Calculated properties

## ordered Ba0.5Sr0.5Te (space group P4/mmm, tetragonal), -2% [001] uniaxial strain
r²SCAN results
ΔE vs. the undeformed cell: 4.311 meV/atom
uniaxial normal stress (compression negative): -1.700 GPa

## rock-salt SnSe (space group Fm-3m, cubic), +1.2% [110] uniaxial strain
HSE06 results
ΔE vs. the undeformed cell: 0.712 meV/atom
uniaxial normal stress (compression negative): 0.707 GPa

## ZnGa2SeSTe2 (space group P1, triclinic), -3% biaxial strain in (100), no Poisson relaxation
MACE-MPA-0+D3(BJ) (machine-learned potential) results
ΔE vs. the undeformed cell: 16.11 meV/atom
average of the two in-plane principal stresses (tension taken as positive): -3.484 GPa

## TiZn2Si (space group P4/mmm, tetragonal), +2% biaxial strain in (001), no Poisson relaxation
MACE-MPA-0 (machine-learned potential) results
ΔE vs. the undeformed cell: 10.43 meV/atom
average of the two in-plane principal stresses (tension taken as positive): 5.522 GPa

## GaBP2 (space group P-4m2, tetragonal), -0.5% [001] uniaxial strain
GGA-PBEsol results
ΔE vs. the undeformed cell: 0.231 meV/atom
uniaxial normal stress (compression negative): -0.946 GPa

## Ga2Al2PAs3 (space group Fmm2), +0.75% biaxial strain in the (001) plane
GGA-PBEsol results
ΔE vs. the undeformed cell: 0.888 meV/atom
average of the two in-plane principal stresses (tension taken as positive): 0.851 GPa

## AlVO4 (space group F-43m), +1% biaxial strain in the (001) plane
GGA-PBEsol results
ΔE vs. the undeformed cell: 0.859 meV/atom
average of the two in-plane principal stresses (tension taken as positive): 0.697 GPa

## TaPd2 (space group Immm, orthorhombic), +2.4% (001) biaxial strain
PET-OMat-S (machine-learned potential) results
ΔE vs. the undeformed cell: 18.06 meV/atom
average of the two in-plane principal stresses (tension taken as positive): 7.323 GPa

## chalcopyrite ZnSnP2 (space group I-42d), +1% biaxial strain in the (001) plane
PET-OMat-S+D3(BJ) (machine-learned potential) results
ΔE vs. the undeformed cell: 1.391 meV/atom
average of the two in-plane principal stresses (tension taken as positive): 0.992 GPa

## CaPtPb2O6 (space group Cmmm), +3% uniaxial strain along [100]
LDA results
ΔE vs. the undeformed cell: 6.215 meV/atom
uniaxial normal stress (compression negative): 4.739 GPa

## BaAgAuF6 (space group C2), +4.5% shear strain between [001] and [010]
r²SCAN+D3(BJ)-ATM results
ΔE vs. the undeformed cell: 0.082 meV/atom
shear stress component: 0.040 GPa

## wurtzite GaP, +1.5% (11-20) biaxial strain
LDA results
ΔE vs. the undeformed cell: 5.392 meV/atom
average of the two in-plane principal stresses (tension taken as positive): 2.869 GPa

## Li3SbS4 (space group P-43m, cubic), +0.5% (001) biaxial strain
MACE-MPA-0 (machine-learned potential) results
ΔE vs. the undeformed cell: 0.147 meV/atom
average of the two in-plane principal stresses (tension taken as positive): 0.209 GPa

## CaF2 (space group Fm-3m), +1% uniaxial strain along [110]
WC results
ΔE vs. the undeformed cell: 0.388 meV/atom
uniaxial normal stress (compression negative): 0.962 GPa

## RuPtO4 (space group Cmmm), -2.4% biaxial strain in the (001) plane
SevenNet-0 (machine-learned potential) results
ΔE vs. the undeformed cell: 9.559 meV/atom
average of the two in-plane principal stresses (tension taken as positive): -5.962 GPa

## Mo4W5 (space group P-3m1, trigonal), strained +3% in shear between [1-100] and [0001]
CHGNet 0.3.0 (machine-learned potential) results
ΔE vs. the undeformed cell: 2.179 meV/atom
shear stress component: 1.512 GPa

## Ga4N3As (space group P3m1, trigonal), +1.5% (10-10) biaxial strain
GFN1-xTB (tight binding) results
ΔE vs. the undeformed cell: 3.263 meV/atom
average of the two in-plane principal stresses (tension taken as positive): 2.192 GPa

## TiSi3C4 (space group Amm2, orthorhombic), +2.25% [010] uniaxial strain
r²SCAN results
ΔE vs. the undeformed cell: 5.273 meV/atom
uniaxial normal stress (compression negative): 6.777 GPa

## ZrPtS3Te (space group P3m1, trigonal), +0.5% (0001) biaxial strain
r²SCAN+D3(BJ) results
ΔE vs. the undeformed cell: 0.563 meV/atom
average of the two in-plane principal stresses (tension taken as positive): 0.796 GPa

## AlB2-type ZrB2 (space group P6/mmm, hexagonal), strained +2.25% in shear between [11-20] and [1-100]
MACE-MPA-0 (machine-learned potential) results
ΔE vs. the undeformed cell: 3.865 meV/atom
shear stress component: 5.272 GPa

## Sb2ScAlO6 (space group R3m, rhombohedral), strained +2.25% in shear between [1-100] and [0001]
r²SCAN results
ΔE vs. the undeformed cell: 0.553 meV/atom
shear stress component: 0.599 GPa

## tiemannite (HgSe), -2% (110) biaxial strain
GGA-PBEsol results
ΔE vs. the undeformed cell: 5.346 meV/atom
average of the two in-plane principal stresses (tension taken as positive): -1.488 GPa

## Zn3MoN4 (space group Pmn21), -1% biaxial strain in the (001) plane
vdW-DF-cx results
ΔE vs. the undeformed cell: 2.046 meV/atom
average of the two in-plane principal stresses (tension taken as positive): -2.882 GPa

## Nb2W5 (space group R-3m, rhombohedral), -0.5% (0001) biaxial strain
PET-MAD-S 1.6 (machine-learned potential) results
ΔE vs. the undeformed cell: 0.905 meV/atom
average of the two in-plane principal stresses (tension taken as positive): -1.754 GPa